mono-H-terminated Si(111), one H per top-layer Si, etch step (*Si)3SiH + HCl(g) → (*Si)2SiHCl + *SiH (HCl breaking the Si-Si back bond), 1.15 nm² cell; ωB97M-V//r²SCAN+rVV10 (remark: r2SCAN+rVV10 missed its lab check on barriers); forward activation barrier starting from the adsorbed reactant 1.91 eV; transition state energy with respect to the separated reactants 1.79 eV; reverse activation energy 1.88 eV; overall activation energy, taken as the largest climb from any state to a later one 1.91 eV
MoF6 adsorbed on bare Ru(0001), coverage 0.99 per nm², intact; rev-vdW-DF2 (remark: at best metastable, as a reacted form is lower in r2SCAN+rVV10); min. d(Mo–Ru), adsorbate Mo to surface Ru 2.49 Å
the reaction SiClCH2CHCH2* → SiCH2CHCH2* + Cl* on Ni-terminated δ-Ni2Si(100) (axes b < a < c); r²SCAN+rVV10//rev-vdW-DF2 (remark: the same calculation in rev-vdW-DF2 missed its lab check); E_a from the adsorbed reactant 0.31 eV
amorphous InGaZnO4 (cooled at 3 K/ps), Zn atom (bonded to 3 O and 1 H; to 4 O without the defect; 2.04 Å from the defect) at interstitial H (charge -1; as H on metal; nearest metals Ga at 1.6 Å, Zn at 2.0 Å, Ga at 2.7 Å, Ga at 2.8 Å and Zn at 3.0 Å); HSE06 on r²SCAN geometries (remark: such values missed their lab check; a learned potential made the glass; usually not the lowest form at this charge); QCC C_Q for Zn-67 38.6 MHz